Calculated properties

Within rev-vdW-DF2, the reaction Rh(acac)(CO)2* → Rh(CO)2* + acac* on Rh(111) precovered with 23.5 B per nm² (1.57 nm² cell, acac: acetylacetonate) (remark: this method missed its lab check on clean surfaces' barriers; the layer has a lower arrangement that the search missed; the saddle has no imaginary mode on a rigid slab; the surface itself rearranges; the search may have missed a lower arrangement of the layer; it binds differently on the clean surface) is found to have a coverage-induced shift of the transition-state energy from its clean-surface value, both relative to the gas phase of 0.65 eV. Within rev-vdW-DF2, N2H4* + Br* → NH2NH* + HBr* over Mo(110) at an Br precoverage of 3.6 per nm² (supercell area of 1.12 nm²) (remark: this method missed its lab check on clean surfaces' barriers; the clean surface's value is doubtful) is found to have a coverage-induced shift of the transition-state energy from its clean-surface value, both relative to the gas phase of 0.36 eV. Within r2SCAN+rVV10//rev-vdW-DF2, the elementary step HCOOH* → COOH* + H* on EtCp-covered Ru(0001) (1.3 EtCp nm⁻²) (supercell area of 1.59 nm²) (remark: the same calculation in rev-vdW-DF2 missed its lab check on clean surfaces' barriers; the clean surface's cell may differ in width; the top lies below the separated reactants or products) is found to have a coverage-induced shift of the transition-state energy from its clean-surface value, both relative to the gas phase of 0.02 eV. Within r2SCAN+rVV10//rev-vdW-DF2, the reaction Ir(acac)(CO)2* + O* → Ir(CH3C(O)CC(CH3)O)(CO)2* + OH* on Ir(111) precovered with 7.4 O per nm² (1.61 nm² cell, acac: acetylacetonate) (remark: the same calculation in rev-vdW-DF2 missed its lab check on clean surfaces' barriers; the clean surface's cell may differ in width) is found to have a coverage-induced shift of the transition-state energy from its clean-surface value, both relative to the gas phase of 2.26 eV.